amorphous ternary oxide containing indium and gallium in a mole ratio of 1 to 5, Ga atom (bonded to 5 O at 1.88 to 2.00 Å), quenched sample no. 7, free of defects / HSE06 on r2SCAN geometries (remark: such values missed their lab check; a learned potential made the glass) / ⁷¹Ga quadrupole coupling constant (C_Q) 4.1 MHz
amorphous ternary oxide containing gallium and zinc in a mole ratio of 5 to 1, Ga atom (bonded to 4 O at 1.83 to 1.91 Å), quenched sample no. 3, free of defects / HSE06 on r2SCAN geometries (remark: such values missed their lab check; a learned potential made the glass) / ⁷¹Ga quadrupole coupling constant (C_Q) 20.8 MHz
Ga₂O₃ in the amorphous phase, Ga atom (bonded to 5 O; to 4 O without the defect; 3.93 Å from the defect) at an O vacancy (charge +2; the missing O was bonded to 3 Ga; nearest metals Ga at 1.9 Å, Ga at 2.1 Å, Ga at 2.4 Å, Ga at 3.5 Å and Ga at 3.5 Å) / LAK on r2SCAN geometries (remark: such values missed their lab check; a learned potential made the glass) / ⁷¹Ga quadrupole coupling constant (C_Q) 8.3 MHz
amorphous ternary oxide containing gallium and zinc in a mole ratio of 2 to 1, Ga atom (bonded to 4 O; 3.25 Å from the defect) at an O vacancy (charge +2; the missing O was bonded to 2 Ga and 1 Zn; nearest metals Zn at 2.2 Å, Ga at 2.7 Å, Ga at 3.3 Å, Ga at 3.5 Å and Zn at 3.5 Å) / LAK on r2SCAN geometries (remark: such values missed their lab check; a learned potential made the glass) / ⁷¹Ga quadrupole coupling constant (C_Q) 18.0 MHz
amorphous 2:3:1 indium-gallium-zinc oxide, Ga atom (bonded to 4 O; 3.25 Å from the defect) at an O vacancy with one H 6.0 Å away (charge -1; as H on metal; the missing O was bonded to 1 In and 2 Ga; the metals nearest to the vacant site are In at 2.0 Å, Zn at 2.3 Å, Ga at 2.5 Å, Ga at 3.0 Å and In at 3.1 Å) / r2SCAN meta-GGA (remark: such values missed their lab check; a learned potential made the glass; it may ionize in a larger cell; metals trap two of the electrons, and in HSE06 such forms are almost never as stable as charge +1) / ⁷¹Ga quadrupole coupling constant (C_Q) -13.9 MHz / electric field gradient asymmetry parameter 0.72